DFT results

amorphous In-Ga-Zn-O (In:Ga:Zn = 2:1:2), Zn atom (bonded to 4 O; 3.15 Å from the defect) at interstitial H (charge +1; as a hydroxyl; nearest metals Zn at 2.4 Å, In at 2.5 Å, Ga at 2.5 Å, Ga at 2.5 Å and Zn at 2.6 Å) | HSE06 on r2SCAN geometries (remark: such values missed their lab check; a learned potential made the glass) | quadrupole coupling C_Q of ⁶⁷Zn 33.1 MHz
amorphous In-Zn oxide (In:Zn = 1:5), Zn atom (bonded to 4 O; 3.96 Å from the defect) at an O vacancy holding two H (charge +2; as one H on metal and a hydroxyl; the missing O was bonded to 3 In; nearest metals In at 2.1 Å, In at 2.2 Å, In at 2.9 Å, Zn at 3.5 Å and In at 3.6 Å) | r2SCAN meta-GGA (remark: such values missed their lab check; a learned potential made the glass) | quadrupole coupling C_Q of ⁶⁷Zn -4.9 MHz | field-gradient asymmetry η 0.30
amorphous InGaZnO4 generated with a cooling rate of 3 K/ps, Zn atom (bonded to 4 O and 1 H; to 4 O without the defect; 2.16 Å from the defect) at an O vacancy holding one H (charge -1; as H on metal; the missing O was bonded to 2 In, 1 Ga and 1 Zn; nearest metals Zn at 1.7 Å, Ga at 1.7 Å, In at 2.0 Å, In at 2.3 Å and Zn at 3.2 Å) | LAK on r2SCAN geometries (remark: such values missed their lab check; a learned potential made the glass; it may ionize in a larger cell; metals trap two of the electrons, and in HSE06 such forms are almost never as stable as charge +1) | quadrupole coupling C_Q of ⁶⁷Zn -19.2 MHz
amorphous In-Ga-Zn-O (In:Ga:Zn = 5:1:6), Zn atom (bonded to 4 O; 3.39 Å from the defect) at an O vacancy holding one H (charge -1; as H on metal; the missing O was bonded to 4 In; nearest metals In at 1.7 Å, In at 2.2 Å, In at 2.3 Å, In at 2.6 Å and In at 3.7 Å) | LAK on r2SCAN geometries (remark: such values missed their lab check; a learned potential made the glass; it may ionize in a larger cell; metals trap two of the electrons, and in HSE06 such forms are almost never as stable as charge +1) | quadrupole coupling C_Q of ⁶⁷Zn 13.8 MHz
amorphous In-Ga-Zn oxide (In:Ga:Zn = 1:1:2), Zn atom (bonded to 3 O and 2 H; to 4 O without the defect; 1.91 Å from the defect) at an O vacancy holding two H (charge 0; as two H on metals; the missing O was bonded to 1 In, 1 Ga and 2 Zn; nearest metals In at 1.9 Å, Zn at 2.4 Å, Zn at 2.4 Å, Ga at 2.7 Å and Zn at 3.4 Å) | HSE06 on r2SCAN geometries (remark: such values missed their lab check; a learned potential made the glass; includes a lasting rearrangement of the glass) | quadrupole coupling C_Q of ⁶⁷Zn -29.5 MHz
amorphous In-Ga-Zn-O (In:Ga:Zn = 2:1:3), Zn atom (bonded to 4 O; 3.72 Å from the defect) at an O vacancy holding one H (charge +1; as H on metal; the missing O was bonded to 2 In and 2 Zn; nearest metals In at 1.9 Å, Zn at 1.9 Å, In at 2.4 Å, Zn at 2.4 Å and Zn at 3.7 Å) | LAK on r2SCAN geometries (remark: such values missed their lab check; a learned potential made the glass) | quadrupole coupling C_Q of ⁶⁷Zn 20.4 MHz
amorphous In-Ga-Zn-O (In:Ga:Zn = 4:2:3), Zn atom (bonded to 4 O; 2.40 Å from the defect) at interstitial H (charge +1; as a hydroxyl; nearest metals Zn at 2.4 Å, Zn at 2.5 Å, Zn at 2.6 Å, In at 2.8 Å and In at 3.6 Å) | r2SCAN meta-GGA (remark: such values missed their lab check; a learned potential made the glass; includes a lasting rearrangement of the glass) | quadrupole coupling C_Q of ⁶⁷Zn 22.6 MHz | field-gradient asymmetry η 0.64
amorphous In-Ga-Zn oxide (In:Ga:Zn = 1:1:4), Zn atom (bonded to 4 O; 3.50 Å from the defect) at an O vacancy holding one H (charge -1; as H on metal; the missing O was bonded to 1 In and 2 Zn; nearest metals Zn at 1.9 Å, Zn at 1.9 Å, In at 2.5 Å, Zn at 3.0 Å and Ga at 3.1 Å) | HSE06 on r2SCAN geometries (remark: such values missed their lab check; a learned potential made the glass; metals trap two of the electrons, and in HSE06 such forms are almost never as stable as charge +1; includes a lasting rearrangement of the glass) | quadrupole coupling C_Q of ⁶⁷Zn 23.5 MHz
a-InZnO (In:Zn = 1:1), Zn atom (bonded to 4 O at 1.89 to 2.04 Å) (the lower in coupling of 2 such), defect-free, quenched sample 1 | r2SCAN with semicore states (remark: such values missed their lab check; a learned potential made the glass) | quadrupole coupling C_Q of ⁶⁷Zn -23.9 MHz
a-GaZnO (Ga:Zn = 1:1), Zn atom (bonded to 4 O; 3.28 Å from the defect) at interstitial H (charge -1; as a hydroxyl; nearest metals Zn at 2.3 Å, Ga at 2.3 Å, Ga at 2.5 Å, Ga at 3.2 Å and Zn at 3.3 Å) | LAK on r2SCAN geometries (remark: such values missed their lab check; a learned potential made the glass; it may ionize in a larger cell; metals trap two of the electrons, and in HSE06 such forms are almost never as stable as charge +1; includes a lasting rearrangement of the glass) | quadrupole coupling C_Q of ⁶⁷Zn -4.1 MHz
amorphous In-Zn oxide (In:Zn = 5:1), Zn atom (neighbours O at 2.01, 2.09 and 2.13 Å; H at 1.76 and 1.85 Å; nearest metal Zn at 2.88 Å; 1.74 Å from the defect) at an O vacancy holding two H (charge 0; as two H on metals; the missing O was bonded to 4 In and 1 Zn; nearest metals Zn at 1.7 Å, In at 2.4 Å, In at 2.6 Å, In at 2.7 Å and In at 2.7 Å) | HSE06 on r2SCAN geometries (remark: such values missed their lab check; a learned potential made the glass) | quadrupole coupling C_Q of ⁶⁷Zn -15.3 MHz | field-gradient asymmetry η 0.69
amorphous In-Zn oxide (In:Zn = 1:3), Zn atom (bonded to 4 O; 3.47 Å from the defect) at interstitial H (charge -1; as H on metal; nearest metals Zn at 1.6 Å, Zn at 1.9 Å, In at 2.7 Å, Zn at 2.9 Å and Zn at 2.9 Å) | HSE06 on r2SCAN geometries (remark: such values missed their lab check; a learned potential made the glass; usually not the lowest form at this charge; includes a lasting rearrangement of the glass) | quadrupole coupling C_Q of ⁶⁷Zn 23.0 MHz
amorphous Ga-Zn oxide (Ga:Zn = 5:1), Zn atom (bonded to 4 O; 2.92 Å from the defect) at an O vacancy (charge +2; the missing O was bonded to 1 Ga and 2 Zn; nearest metals Ga at 2.3 Å, Zn at 2.9 Å, Ga at 2.9 Å, Zn at 2.9 Å and Ga at 3.3 Å) | LAK on r2SCAN geometries (remark: such values missed their lab check; a learned potential made the glass; the sign means little, as η is near 1) | quadrupole coupling C_Q of ⁶⁷Zn -23.4 MHz
amorphous In-Ga-Zn-O (In:Ga:Zn = 1:3:6), Zn atom (bonded to 4 O at 1.94 to 2.02 Å) (the lower in coupling of 2 such), defect-free, quenched sample 3 | r2SCAN with semicore states (remark: such values missed their lab check; a learned potential made the glass) | quadrupole coupling C_Q of ⁶⁷Zn -18.5 MHz
amorphous In-Ga-Zn-O (In:Ga:Zn = 3:1:1), Zn atom (bonded to 5 O; to 4 O without the defect; 3.97 Å from the defect) at an O vacancy holding two H (charge +2; as one H on metal and a hydroxyl; the missing O was bonded to 3 In and 1 Ga; nearest metals Ga at 1.7 Å, In at 2.3 Å, In at 2.6 Å, In at 2.9 Å and In at 3.3 Å) | r2SCAN meta-GGA (remark: such values missed their lab check; a learned potential made the glass) | quadrupole coupling C_Q of ⁶⁷Zn -11.6 MHz | field-gradient asymmetry η 0.86
amorphous In-Ga-Zn-O (In:Ga:Zn = 1:2:1), Zn atom (bonded to 5 O at 1.94 to 2.35 Å), defect-free, quenched sample 3 | HSE06 on r2SCAN geometries (remark: such values missed their lab check; a learned potential made the glass) | quadrupole coupling C_Q of ⁶⁷Zn -18.4 MHz
amorphous In-Ga-Zn-O (In:Ga:Zn = 2:1:1), Zn atom (bonded to 4 O; 3.60 Å from the defect) at interstitial H (charge -1; as a hydroxyl; nearest metals Ga at 2.4 Å, In at 2.7 Å, In at 2.9 Å, Zn at 2.9 Å and In at 3.1 Å) | LAK on r2SCAN geometries (remark: such values missed their lab check; a learned potential made the glass; the structure isn't a minimum in HSE06; it may ionize in a larger cell; metals trap two of the electrons, and in HSE06 such forms are almost never as stable as charge +1; includes a lasting rearrangement of the glass) | quadrupole coupling C_Q of ⁶⁷Zn 19.8 MHz
amorphous In-Ga-Zn-O (In:Ga:Zn = 1:3:2), Zn atom (bonded to 4 O at 1.90 to 2.02 Å), defect-free, quenched sample 7 | r2SCAN meta-GGA (remark: such values missed their lab check; a learned potential made the glass) | quadrupole coupling C_Q of ⁶⁷Zn -16.8 MHz | field-gradient asymmetry η 0.73
amorphous In-Ga-Zn oxide (In:Ga:Zn = 3:1:2), Zn atom (bonded to 4 O at 1.91 to 2.12 Å), defect-free, quenched sample 7 | HSE06 on r2SCAN geometries (remark: such values missed their lab check; a learned potential made the glass) | quadrupole coupling C_Q of ⁶⁷Zn 28.3 MHz
a-GaZnO (Ga:Zn = 2:1), Zn atom (bonded to 4 O; 3.39 Å from the defect) at an O vacancy holding two H (charge +2; as one H on metal and a hydroxyl; the missing O was bonded to 3 Ga; nearest metals Ga at 1.6 Å, Ga at 2.0 Å, Ga at 2.7 Å, Ga at 3.4 Å and Ga at 3.4 Å) | r2SCAN meta-GGA (remark: such values missed their lab check; a learned potential made the glass; includes a lasting rearrangement of the glass) | quadrupole coupling C_Q of ⁶⁷Zn -15.8 MHz | field-gradient asymmetry η 0.23